At the r2SCAN+rVV10 level, the band of the antisymmetric C-H stretch of CH3 bonded to N (the higher in wavenumber of 2 such; 2 modes per cell) at the reacting site after the step O-Mo(NMe2)3* → O-MoH(NMe2)2* + MeN=CH2 (earlier: Mo(NMe2)4 binds at O-H and loses NMe2 as HNMe2) on hydroxylated (101) face of α-cristobalite SiO₂ with 4.9 OH nm⁻² present as single silanols (supercell cross-section 1.6 nm²) (remark: not checked against measurements; the product may have lower forms) shows an infrared intensity per cell for polarization perpendicular to the surface of 2.3 km/mol.